Calculated properties

[optB88-vdW] Li2NbSbO6 (R3): mean atomic volume = 11.4 Å^3/atom
[HSE06@PBE] tetragonal rutile stannic oxide: theoretical band-gap energy = 2.34 eV [experiment: band gap = 3.5 eV (n-type electrode)]
[DFT (PBE)] CuFe7C2 (P4/mmm), -1.5% biaxial strain in the (001) plane: net spin moment = 1.31 μB per atom
[r2SCAN meta-GGA] In2GaSe3 (Immm), on the lattice of In2GaTe3: density of states N(E) averaged over approximately EF ± 0.2 eV = 0.321 states/eV per atom